DFT results

formula  symmetry  theory  mean nearest-neighbour (NN) distance of silicon for a coordination number of 4 [angstrom]
SnSi2O6  C2  GGA-PBE  1.636
triclinic Si3Ge9N16  P1, No. 1  LDA  1.731
thortveitite-type indium pyrosilicate  -  GGA-PBEsol  1.637
monoclinic Ge3Si5  Cm, No. 8  GGA-PBEsol  2.377